{"compound": "the reaction Al(CH3)2Cl* + TaCl5* → Al(CH3)2Cl2* + TaCl4* on Al-terminated Al3Ta(110)", "method": "harmonic transition-state theory on RPBE//rev-vdW-DF2", "remark": "further bonds break past the saddle", "log10 of the forward reaction rate per site in s⁻¹ at unit coverages and 200 °C": 4.2, "log10 of the forward reaction rate per site in s⁻¹ at unit coverages and 300 °C": 5.7, "log10 of the forward reaction rate per site in s⁻¹ at unit coverages and 400 °C": 6.8}